Compound & Space group & Case & Method & Cleaving energy [J/m2] \\
\hline
AlB3N2P2 & Cm, monoclinic & sheet, layer count 1 & PBE+D3(BJ) & 0.38 \\
ZrSnS4 & P2/m & sheet, 1 layer & PBE+D3(BJ) & 0.35 \\
SnO & Pmn21, orthorhombic & sheet, thickness of 3 layers & r2SCAN+D3(BJ) & 0.35 \\
Ga2TeSe & P3m1, trigonal & sheet, thickness of 2 layers & PBE+D3(BJ) & 0.32 \\